Calculated properties

WSSe [P-3m1, trigonal] by r2SCAN+D3(BJ) => density 8.490 g/cm³, mean distance to the nearest neighbour 2.449 Å
Sn2ZrPbO6 [P4mm], at 2.5 GPa by r²SCAN => electron effective mass 0.35 electron masses
Ba2SiSSe3 [P21/m, monoclinic] by HSE06 => formation energy -1.67 eV per atom
Sc2HfZr2Co2 [P1], +2% uniaxial strain along [100] by GGA-PBEsol (remark: doubtful: the average over energy may be far from the value at the Fermi level itself, and can even change the other way) => density of states within about 0.4 eV of the Fermi level 1.133 states/eV per atom
C28H14Cl2N4 [P-1, triclinic], +2.25% equibiaxial strain in (001) by CAM-B3LYP (remark: doubtful: the k-mesh, or the interpolation on it, may be too coarse) => calculated band gap 1.65 eV
CoAsO4 [C2/m] by vdW-DF2 (remark: doubtful) => hole mass (harmonic mean over directions) 3.237 m_e
Al2B4As3PSb2 [Cm], +3% uniaxial strain along [010] by r2SCANh+SOC => calculated smallest direct gap 0.935 eV
LaGaOSe2 [P4/nmm, tetragonal] by MACE-MPA-0 (machine-learned potential) => volume 21.3 Å³ per atom
LaPtAlO6 [P312, trigonal], -3% biaxial (10-10) strain at constant perpendicular cell length by r²SCAN => density of states within about 0.2 eV of the Fermi level 0.847 states/eV per atom, energy relative to the unstrained cell 25.34 meV/atom, mean in-plane stress, positive in tension -10.71 GPa
BaVCoP2 [I-4m2, tetragonal], constrained to the SrVCoP2 lattice by MS-B86bl => calculated band gap 0.00 eV
Fe2Pt7 [P-31m, trigonal], +1% [0001] uniaxial strain by BEEF-vdW => magnetic moment 0.97 μB per atom
Fe2Co [P-3m1, trigonal], +2.4% equibiaxial strain in (0001) by HSE06 => magnetic moment 2.56 μB per atom
HfPdP [P-62m, hexagonal], constrained to the HfPdAs lattice by TM => density of states within about 0.2 eV of the Fermi level 0.592 states/eV per atom
KRb3Li4Te4 [I4mm, tetragonal], -1% equibiaxial strain in (001) by GGA-PBEsol => volume 30.5 Å³ per atom
CoPdB2 [P21/c, monoclinic], -1% [010] uniaxial strain by GGA-PBEsol => density of states within about 0.4 eV of the Fermi level 0.456 states/eV per atom, energy relative to the unstrained cell 0.577 meV/atom, uniaxial stress, positive in tension -2.243 GPa
NbVS2Se2 [P-3m1, trigonal], ferromagnetic by LDA (VWN) => magnetic moment 0.10 μB per atom